Calculated properties

Calculations on a Pd atom occupying a Hf lattice site in monoclinic hafnium oxide in P2_1/c (spin magnetic moments of 1 and 0 μB in charge states -1 and -2, respectively, metastable in charge state -2) with DD-r2SCAN (remark: a lower electronic state was found; the host also self-traps holes; such values missed their lab check) yield a free-to-bound emission linewidth at 0 K (hole capture in charge state -2) of 0.52 eV.
With DD-r2SCAN, we obtain for B on Si's site next to a vacancy of C in 4H-SiC in P63mc (on the hexagonal site of C and the quasi-cubic site of Si, net spin 0 μB at charge +1 and 1 μB at charge 0, in a metastable form at charge +1) (remark: such values missed their lab check) a free-to-bound emission linewidth at 0 K (electron capture in charge state +1) of 0.35 eV and a free-to-bound emission linewidth at 0 K (hole capture in charge state 0) of 0.39 eV.
Calculations on a missing Si atom adjacent to a missing N atom in beta-silicon nitride (N site with Si coordination number 3 and average bond distance 1.73 Å, supercell moment 1 μB for charge 0, 0 μB for charge -1, metastable atomic arrangement for charge -1) with DD-r2SCAN (remark: such values missed their lab check) yield a free-to-bound emission linewidth at 0 K (electron capture in charge state 0) of 0.64 eV and a free-to-bound emission linewidth at 0 K (hole capture in charge state -1) of 0.54 eV.
With HISS, we obtain for interstitial Rh in silicon (spin state with total moment 2 μB for defect charge +1 and 1 μB for defect charge 0) (remark: such values missed their lab check) a free-to-bound emission linewidth at 0 K (electron capture in charge state +1) of 0.03 eV and a free-to-bound emission linewidth at 0 K (hole capture in charge state 0) of 0.10 eV.